r²SCAN predicts that MgBe2N2 [P-3m1] (at 600 K) has a κL along a of 21 W/(m·K), a lattice thermal conductivity κl in the b direction of 21 W/(m·K) and a lattice thermal conductivity along the c axis of 12 W/(m·K).